trigonal NTa$_2$ (space group P$\bar{3}$1m, trigonal), one O atom captured by the N monovacancy, energetically most favorable N site, O adjacent to 6 Ta; r2SCAN (remark: not checked against measurements); binding energy of interstitial O to the vacancy (positive if they attract, without zero-point energy): 1.87 eV; binding energy of interstitial O to the vacancy (positive if they attract, with zero-point energy): 1.87 eV
hexagonal Zr (space group P6$_3$/mmc, hexagonal), vacancy-trapped oxygen, O coordinated by 5 Zr; PBEsol on rescaled r2SCAN geometries (remark: not checked against measurements; a site further from the vacancy may bind it more); binding energy of interstitial O to the vacancy (positive if they attract, without zero-point energy): -0.03 eV; binding energy of interstitial O to the vacancy (positive if they attract, with zero-point energy from r2SCAN): -0.03 eV
Ti2AlC (space group P63/mmc), O trapped at a vacancy of C, O next to 6 Ti; PBEsol on rescaled r2SCAN geometries (remark: not checked against measurements); binding energy of interstitial O to the vacancy (positive if they attract, without zero-point energy): 3.04 eV; binding energy of interstitial O to the vacancy (positive if they attract, with zero-point energy from r2SCAN): 3.03 eV
hexagonal Co (space group P6$_3$/mmc, hexagonal), vacancy-trapped oxygen, ferromagnetic, O with 5 Co neighbors; RPBE (remark: not checked against measurements); binding energy of interstitial O to the vacancy (positive if they attract, without zero-point energy): 1.07 eV; binding energy of interstitial O to the vacancy (positive if they attract, with zero-point energy): 1.08 eV
IrSi (space group Pnma), O trapped at a vacancy of Si, O next to 2 Si and 1 Ir; RPBE on rescaled r2SCAN geometries (remark: not checked against measurements); binding energy of interstitial O to the vacancy (positive if they attract, without zero-point energy): 1.20 eV; binding energy of interstitial O to the vacancy (positive if they attract, with zero-point energy from r2SCAN): 1.23 eV
tetragonal Al$_3$Ti (space group I4/mmm, tetragonal), one O atom captured by the Ti monovacancy, O coordination: 3 Al + 1 Ti; RPBE on rescaled r2SCAN geometries (remark: not checked against measurements); binding energy of interstitial O to the vacancy (positive if they attract, without zero-point energy): 0.99 eV; binding energy of interstitial O to the vacancy (positive if they attract, with zero-point energy from r2SCAN): 0.98 eV
cubic AlIr (space group Pm$\bar{3}$m, cubic), one O atom captured by the Al monovacancy, 4 Al and 1 Ir neighbouring O, after migration of one Ir from its own sublattice to that of Al; PBEsol on rescaled r2SCAN geometries (remark: not checked against measurements; the real crystal is probably full of vacancies, unlike this ideal one); binding energy of interstitial O to the vacancy (positive if they attract, without zero-point energy): 0.76 eV; binding energy of interstitial O to the vacancy (positive if they attract, with zero-point energy from r2SCAN): 0.79 eV
orthorhombic Si$_2$Ti (space group Cmcm, orthorhombic), one O atom captured by the Ti monovacancy, O coordinated by 3 Si; RPBE on rescaled r2SCAN geometries (remark: not checked against measurements); binding energy of interstitial O to the vacancy (positive if they attract, without zero-point energy): 1.02 eV; binding energy of interstitial O to the vacancy (positive if they attract, with zero-point energy from r2SCAN): 1.03 eV
cubic Ta (space group Im$\bar{3}$m, cubic), vacancy-trapped oxygen, O coordinated by 5 Ta; RPBE on rescaled r2SCAN geometries (remark: not checked against measurements); binding energy of interstitial O to the vacancy (positive if they attract, without zero-point energy): 0.92 eV; binding energy of interstitial O to the vacancy (positive if they attract, with zero-point energy from r2SCAN): 0.92 eV
cubic AlMo$_3$ (space group Pm$\bar{3}$n, cubic), one O atom captured by the Mo monovacancy, O coordination: 1 Al + 3 Mo; r2SCAN (remark: not checked against measurements); binding energy of interstitial O to the vacancy (positive if they attract, without zero-point energy): 2.18 eV; binding energy of interstitial O to the vacancy (positive if they attract, with zero-point energy): 2.22 eV
orthorhombic Ni$_2$Si (space group Pnma, orthorhombic), one O atom captured by the Si monovacancy, O coordination: 1 Si + 4 Ni; r2SCAN (remark: not checked against measurements); binding energy of interstitial O to the vacancy (positive if they attract, without zero-point energy): 0.75 eV; binding energy of interstitial O to the vacancy (positive if they attract, with zero-point energy): 0.73 eV
hexagonal B$_2$Ti (space group P6/mmm, hexagonal), one O atom captured by the Ti monovacancy, O coordinated by 2 B; RPBE on rescaled r2SCAN geometries (remark: not checked against measurements); binding energy of interstitial O to the vacancy (positive if they attract, without zero-point energy): 2.03 eV; binding energy of interstitial O to the vacancy (positive if they attract, with zero-point energy from r2SCAN): 2.07 eV
cubic NTi (space group Fm$\bar{3}$m, cubic), one O atom captured by the N monovacancy, O coordinated by 6 Ti; r2SCAN (remark: not checked against measurements); binding energy of interstitial O to the vacancy (positive if they attract, without zero-point energy): 6.65 eV; binding energy of interstitial O to the vacancy (positive if they attract, with zero-point energy): 6.71 eV